Calculations on P42/nmc tetragonal ZrO₂, Mg on 3.12% of cation sites, compensating O vacancies on 1.56% of O sites (epitaxially strained to the (111) plane of the polar phase at +3% biaxial strain, in its own lowest-energy orientation, single Zr₃₁MgO₆₃ SQS) with DFT (PBEsol) (remark: not checked against measurements; the tetragonal cell is distorted, and is tetragonal only on average) yield a ⟨ε_∞⟩ of 5.39.